First-principles data

Formula  Symmetry  Case  Theory  Remark  Result
Ra2ScCuO4  P4/mmm  substitutional Sn on the Sc site (Sn_Sc), 1 of 4 replaced  DSH  doubtful  net μ_spin per cell 0.250 μB; max. atomic spin moment ms 0.055 μB
NaBeAs  P63/mmc  Zn substituting for Na, 1 in 8  HSE06  -  substitution energy E_sub 2.16 eV
TiV2Si6  C222  substitutional Cr on the vanadium site (Cr_V), 1 of 8 replaced  PBEsol  -  average DOS within approximately ±0.4 eV of the Fermi level 0.397 states/eV per atom
As2O3 (arsenic(III) oxide)  P21  2D sheet, 2-layer stack  r2SCAN+D3(BJ)-ATM  doubtful  E_vac − E_VBM 6.21 eV